Formula & Case & Method & Remark & Result \\
\hline
amorphous In-Ga-Zn-O (In:Ga:Zn = 1:1:2) & O atom (bonded to 2 In, 1 Ga and 1 Zn; 2.94 Å from the defect) at an O vacancy (charge +2; the missing O was bonded to 1 Ga and 3 Zn; nearest metals Zn at 2.2 Å, Zn at 2.3 Å, Zn at 2.3 Å, Ga at 2.7 Å and Zn at 3.2 Å) & r2SCAN & such values missed their lab check; a learned potential made the glass & quadrupole coupling C_Q of ¹⁷O -3.34 MHz; field-gradient asymmetry η 0.64 \\
amorphous Ga2O3 & O atom (bonded to 3 Ga; 2.07 Å from the defect) at an O vacancy (charge +2; the missing O was bonded to 3 Ga; nearest metals Ga at 1.7 Å, Ga at 2.0 Å, Ga at 2.8 Å, Ga at 3.3 Å and Ga at 3.3 Å) & HSE06 on r²SCAN geometries & such values missed their lab check; a learned potential made the glass; includes a lasting rearrangement of the glass & quadrupole coupling C_Q of ¹⁷O 6.57 MHz \\
amorphous GaZnO_x (Ga/Zn = 1/2) & O atom (bonded to 4 Zn; 2.47 Å from the defect) at an O vacancy (charge +2; the missing O was bonded to 1 Ga and 2 Zn; nearest metals Zn at 2.0 Å, Ga at 2.0 Å, Zn at 2.2 Å, Ga at 3.2 Å and Zn at 3.2 Å) & HSE06 on r²SCAN geometries & such values missed their lab check; a learned potential made the glass; includes a lasting rearrangement of the glass & quadrupole coupling C_Q of ¹⁷O 4.61 MHz \\
amorphous InZnO_x (In/Zn = 5/1) & O atom (bonded to 3 In; 2.33 Å from the defect) at an O vacancy with one H 2.8 Å away (charge -1; as H on metal; the missing O was bonded to 3 In; the metals nearest to the vacant site are In at 1.5 Å, In at 1.9 Å, In at 2.3 Å, In at 2.8 Å and In at 3.4 Å) & r2SCAN & such values missed their lab check; a learned potential made the glass; metals trap two of the electrons, and in HSE06 such forms are almost never as stable as charge +1 & quadrupole coupling C_Q of ¹⁷O 5.37 MHz; field-gradient asymmetry η 0.30 \\
amorphous InZnO_x (In/Zn = 1/1) & O atom (bonded to 2 In and 2 Zn; 3.49 Å from the defect) at interstitial H (charge -1; as H on metal; nearest metals In at 1.8 Å, In at 2.7 Å, Zn at 2.9 Å, In at 2.9 Å and Zn at 3.5 Å) & LAK on r²SCAN geometries & such values missed their lab check; a learned potential made the glass; the structure isn't a minimum in HSE06; usually not the lowest form at this charge & quadrupole coupling C_Q of ¹⁷O -2.38 MHz \\
amorphous In-Ga-Zn oxide (In:Ga:Zn = 3:2:1) & O atom (bonded to 3 In and 1 Zn; 3.16 Å from the defect) at interstitial H (charge -1; as H on metal; nearest metals In at 1.8 Å, Zn at 2.1 Å, Ga at 2.7 Å, Zn at 3.1 Å and Ga at 3.5 Å) & HSE06 on r²SCAN geometries & such values missed their lab check; a learned potential made the glass; usually not the lowest form at this charge & quadrupole coupling C_Q of ¹⁷O 2.53 MHz \\
amorphous Ga-Zn oxide (Ga:Zn = 1:1) & O atom (bonded to 1 Ga and 3 Zn; 3.87 Å from the defect) at an O vacancy holding one H (charge -1; as H on metal; the missing O was bonded to 2 Ga and 2 Zn; nearest metals Ga at 1.1 Å, Ga at 1.7 Å, Zn at 2.3 Å, Zn at 2.4 Å and Zn at 3.5 Å) & r2SCAN & such values missed their lab check; a learned potential made the glass; metals trap two of the electrons & quadrupole coupling C_Q of ¹⁷O -3.15 MHz; field-gradient asymmetry η 0.43 \\
amorphous In-Ga-Zn-O (In:Ga:Zn = 2:1:3) & O atom (bonded to 1 In and 2 Ga at 1.86 to 2.19 Å), non-defective cell, melt-quench realization 5 & r2SCAN & such values missed their lab check; a learned potential made the glass & quadrupole coupling C_Q of ¹⁷O 5.04 MHz; field-gradient asymmetry η 0.41 \\
amorphous In-Ga-Zn oxide (In:Ga:Zn = 1:3:2) & O atom (bonded to 1 In and 3 Zn; to 1 In and 2 Zn without the defect; 2.97 Å from the defect) at interstitial H (charge -1; as a hydroxyl; nearest metals Ga at 2.4 Å, Ga at 2.7 Å, Ga at 2.7 Å, In at 2.7 Å and In at 2.8 Å) & r2SCAN & such values missed their lab check; a learned potential made the glass; metals trap two of the electrons, and in HSE06 such forms are almost never as stable as charge +1 & quadrupole coupling C_Q of ¹⁷O -2.52 MHz; field-gradient asymmetry η 0.55 \\
amorphous In-Ga-Zn-O (In:Ga:Zn = 1:3:6) & O atom (bonded to 1 In, 1 Ga and 2 Zn; 3.54 Å from the defect) at interstitial H (charge -1; as a hydroxyl; nearest metals Ga at 2.5 Å, Zn at 2.5 Å, In at 3.0 Å, In at 3.0 Å and Ga at 3.0 Å) & LAK on r²SCAN geometries & such values missed their lab check; a learned potential made the glass; it may ionize in a larger cell; metals trap two of the electrons, and in HSE06 such forms are almost never as stable as charge +1; the sign means little, as η is near 1 & quadrupole coupling C_Q of ¹⁷O 4.28 MHz \\
amorphous In-Ga-Zn-O (In:Ga:Zn = 5:1:6) & O atom (bonded to 3 In at 2.07 to 2.08 Å), non-defective cell, melt-quench realization 5 & HSE06 on r²SCAN geometries & such values missed their lab check; a learned potential made the glass & quadrupole coupling C_Q of ¹⁷O 5.10 MHz \\
amorphous In-Ga-Zn-O (In:Ga:Zn = 2:3:1) & O atom (bonded to 1 In and 2 Ga; 3.28 Å from the defect) at an O vacancy with one H 2.1 Å away (charge -1; as H on metal; the missing O was bonded to 1 In and 2 Ga; the metals nearest to the vacant site are Ga at 1.6 Å, Ga at 1.6 Å, In at 2.3 Å, Ga at 3.5 Å and Ga at 3.8 Å) & r2SCAN & such values missed their lab check; a learned potential made the glass; metals trap two of the electrons, and in HSE06 such forms are almost never as stable as charge +1 & quadrupole coupling C_Q of ¹⁷O 2.86 MHz; field-gradient asymmetry η 0.71 \\
amorphous In-Ga oxide (In:Ga = 1:2) & O atom (bonded to 1 In and 2 Ga; 3.98 Å from the defect) at an O vacancy with one H 3.4 Å away (charge +1; as H on metal; the missing O was bonded to 1 In and 3 Ga; the metals nearest to the vacant site are Ga at 1.8 Å, Ga at 2.0 Å, Ga at 2.2 Å, In at 2.7 Å and Ga at 3.3 Å) & HSE06 on r²SCAN geometries & such values missed their lab check; a learned potential made the glass & quadrupole coupling C_Q of ¹⁷O 6.04 MHz \\
amorphous In-Ga-Zn-O (In:Ga:Zn = 2:1:1) & O atom (bonded to 2 In, 1 Ga and 1 Zn; 3.99 Å from the defect) at interstitial H (charge -1; as H on metal; nearest metals In at 1.8 Å, Ga at 1.9 Å, Ga at 2.7 Å, Ga at 3.2 Å and In at 3.2 Å) & LAK on r²SCAN geometries & such values missed their lab check; a learned potential made the glass; the structure isn't a minimum in HSE06; usually not the lowest form at this charge; includes a lasting rearrangement of the glass & quadrupole coupling C_Q of ¹⁷O 2.59 MHz \\
amorphous In-Ga-Zn oxide (In:Ga:Zn = 1:4:1) & O atom (bonded to 2 Ga and 1 Zn; 3.54 Å from the defect) at interstitial H (charge -1; as H on metal; nearest metals In at 1.9 Å, Ga at 1.9 Å, Zn at 2.6 Å, Ga at 2.8 Å and Zn at 3.1 Å) & r2SCAN & such values missed their lab check; a learned potential made the glass; usually not the lowest form at this charge; includes a lasting rearrangement of the glass & quadrupole coupling C_Q of ¹⁷O 3.67 MHz; field-gradient asymmetry η 0.70 \\
amorphous In2O3 & O atom (bonded to 4 In; 2.48 Å from the defect) at an O vacancy holding one H (charge -1; as H on metal; the missing O was bonded to 3 In; nearest metals In at 1.7 Å, In at 1.9 Å, In at 2.2 Å, In at 3.3 Å and In at 3.7 Å) & HSE06 on r²SCAN geometries & such values missed their lab check; a learned potential made the glass; the structure isn't a minimum in HSE06; it may ionize in a larger cell; metals trap two of the electrons, and in HSE06 such forms are almost never as stable as charge +1 & quadrupole coupling C_Q of ¹⁷O 0.94 MHz \\
InGaZnO$_{4}$ in the amorphous state & O atom (bonded to 2 In and 2 Zn; 3.50 Å from the defect) at an O vacancy (charge +2; the missing O was bonded to 1 In, 1 Ga and 2 Zn; nearest metals Zn at 1.9 Å, Ga at 2.0 Å, Zn at 2.4 Å, In at 2.5 Å and Ga at 3.2 Å) & r2SCAN & such values missed their lab check; a learned potential made the glass & quadrupole coupling C_Q of ¹⁷O 4.02 MHz; field-gradient asymmetry η 0.09 \\
amorphous GaZnO_x (Ga/Zn = 5/1) & O atom (bonded to 3 Ga at 1.84 to 1.99 Å) (the higher in coupling of 2 such), non-defective cell, melt-quench realization 5 & HSE06 on r²SCAN geometries & such values missed their lab check; a learned potential made the glass; the sign means little, as η is near 1 & quadrupole coupling C_Q of ¹⁷O 4.35 MHz \\
amorphous InGaO_x (In/Ga = 2/1) & O atom (bonded to 2 In and 2 Ga; 2.51 Å from the defect) at interstitial H (charge -1; as H on metal; nearest metals In at 1.9 Å, In at 2.0 Å, In at 2.3 Å, Ga at 3.2 Å and In at 3.3 Å) & HSE06 on r²SCAN geometries & such values missed their lab check; a learned potential made the glass; usually not the lowest form at this charge & quadrupole coupling C_Q of ¹⁷O -1.82 MHz \\
amorphous GaZnO_x (Ga/Zn = 1/5) & O atom (bonded to 4 Zn; 3.96 Å from the defect) at interstitial H (charge -1; as a hydroxyl; nearest metals Ga at 2.4 Å, Zn at 2.6 Å, Zn at 2.7 Å, Zn at 2.8 Å and Zn at 2.8 Å) & r2SCAN & such values missed their lab check; a learned potential made the glass; metals trap two of the electrons, and in HSE06 such forms are almost never as stable as charge +1; includes a lasting rearrangement of the glass & quadrupole coupling C_Q of ¹⁷O 1.84 MHz; field-gradient asymmetry η 0.69 \\
amorphous In-Zn oxide (In:Zn = 2:1) & O atom (bonded to 2 In and 2 Zn; 3.69 Å from the defect) at an O vacancy holding one H (charge +1; as H on metal; the missing O was bonded to 3 In and 1 Zn; nearest metals In at 2.1 Å, Zn at 2.4 Å, In at 2.6 Å, In at 2.7 Å and In at 3.0 Å) & LAK on r²SCAN geometries & such values missed their lab check; a learned potential made the glass; includes a lasting rearrangement of the glass; the sign means little, as η is near 1 & quadrupole coupling C_Q of ¹⁷O 2.87 MHz \\
amorphous InGaO_x (In/Ga = 1/1) & O atom (bonded to 2 In and 2 Ga; 3.78 Å from the defect) at interstitial H (charge +1; as a hydroxyl; nearest metals Ga at 2.3 Å, Ga at 2.4 Å, Ga at 2.7 Å, Ga at 2.8 Å and In at 2.9 Å) & HSE06 on r²SCAN geometries & such values missed their lab check; a learned potential made the glass & quadrupole coupling C_Q of ¹⁷O 2.51 MHz \\
amorphous In-Ga-Zn-O (In:Ga:Zn = 2:1:2) & O atom (bonded to 2 In, 1 Ga and 1 Zn at 1.88 to 2.41 Å), non-defective cell, melt-quench realization 7 & r2SCAN & such values missed their lab check; a learned potential made the glass & quadrupole coupling C_Q of ¹⁷O 2.77 MHz; field-gradient asymmetry η 0.55 \\
amorphous GaZnO_x (Ga/Zn = 2/1) & O atom (bonded to 3 Ga; 3.59 Å from the defect) at interstitial H (charge +1; as a hydroxyl; nearest metals Ga at 2.3 Å, Zn at 2.6 Å, Zn at 2.6 Å, Ga at 3.0 Å and Zn at 3.3 Å) & HSE06 on r²SCAN geometries & such values missed their lab check; a learned potential made the glass & quadrupole coupling C_Q of ¹⁷O 5.32 MHz \\
amorphous InZnO_x (In/Zn = 1/5) & O atom (bonded to 1 In and 3 Zn; 3.96 Å from the defect) at interstitial H (charge +1; as a hydroxyl; nearest metals Zn at 2.4 Å, Zn at 2.4 Å, Zn at 2.6 Å, Zn at 2.6 Å and In at 2.7 Å) & LAK on r²SCAN geometries & such values missed their lab check; a learned potential made the glass; the sign means little, as η is near 1 & quadrupole coupling C_Q of ¹⁷O -2.00 MHz \\
amorphous InZnO_x (In/Zn = 1/3) & O atom (bonded to 2 In and 2 Zn; 2.78 Å from the defect) at an O vacancy holding one H (charge -1; as H on metal; the missing O was bonded to 1 In and 3 Zn; nearest metals Zn at 1.3 Å, In at 2.0 Å, Zn at 2.1 Å, Zn at 2.3 Å and Zn at 3.1 Å) & HSE06 on r²SCAN geometries & such values missed their lab check; a learned potential made the glass; it may ionize in a larger cell; metals trap two of the electrons, and in HSE06 such forms are almost never as stable as charge +1 & quadrupole coupling C_Q of ¹⁷O 1.63 MHz \\
amorphous In-Ga-Zn-O (In:Ga:Zn = 10:1:1) & O atom (neighbours Ga at 1.88 Å (which has 3 O), In at 2.10 Å (5 O), In at 2.14 Å (5 O); 2.59 Å from the defect) at an O vacancy with one H 2.7 Å away (charge -1; as H on metal; the missing O was bonded to 3 In; the metals nearest to the vacant site are Ga at 1.6 Å, In at 2.1 Å, In at 2.1 Å, In at 2.2 Å and In at 3.9 Å) & r2SCAN & such values missed their lab check; a learned potential made the glass; it may ionize in a larger cell; metals trap two of the electrons, and in HSE06 such forms are almost never as stable as charge +1 & quadrupole coupling C_Q of ¹⁷O 4.71 MHz; field-gradient asymmetry η 0.82 \\
amorphous In-Ga-Zn-O (In:Ga:Zn = 3:1:1) & O atom (bonded to 3 In and 1 Zn; 3.85 Å from the defect) at interstitial H (charge +1; as a hydroxyl; nearest metals In at 2.3 Å, In at 2.6 Å, In at 2.7 Å, In at 2.9 Å and In at 3.3 Å) & LAK on r²SCAN geometries & such values missed their lab check; a learned potential made the glass; includes a lasting rearrangement of the glass & quadrupole coupling C_Q of ¹⁷O -1.43 MHz \\